Simulation summary

crystal  functional  remark  result
dissociation of adsorbed CH3CH(CH3)CH3 into adsorbed CH3C(CH3)CH3 and H on Ru(10-11)  harmonic transition-state theory on rev-vdW-DF2  this method missed its lab check on barriers  200 °C forward rate constant, log10(k/s⁻¹) 6.2; 300 °C forward rate constant, log10(k/s⁻¹) 7.2; 400 °C forward rate constant, log10(k/s⁻¹) 8.0; 300 °C reverse rate constant per site at unit coverages, log10(k/s⁻¹) 6.4; base-10 logarithm of the reactive sticking coefficient at 300 °C -3.2
CH3NC* + O* -> CH2NC* + OH* on Mo (110)  harmonic transition-state theory on rev-vdW-DF2  this method missed its lab check on barriers  log10(kf/s⁻¹) at 200 °C, per site at unit coverages -4.9; log10(kf/s⁻¹) at 300 °C, per site at unit coverages -1.9; log10(kf/s⁻¹) at 400 °C, per site at unit coverages 0.2; 300 °C reverse rate constant per site at unit coverages, log10(k/s⁻¹) 8.2